- monoclinic hafnium dioxide (space group P21/c), (Y_{Hf}–Zr_{Hf}) defect complex, charge +1, spin 1, about C1 symmetry, nucleus: O with 3 Hf at 2.08 to 2.36 Å and 1 O at 2.27 Å, 2.67 Å from the atom with the most spin: HSE06 ¹⁷O isotropic hyperfine coupling constant -33.2 MHz, anisotropic part b of the ¹⁷O hyperfine interaction (A∥ = a_iso + 2b) -34.1 MHz, oxygen-17 quadrupole coupling constant (QCC) -7.23 MHz, asymmetry parameter of the electric-field-gradient (EFG) tensor 0.26, spin-up minus spin-down electron count in the atom's Voronoi cell 0.506 electrons, spin-up minus spin-down s occupation in the atom's PAW sphere 0.012 electrons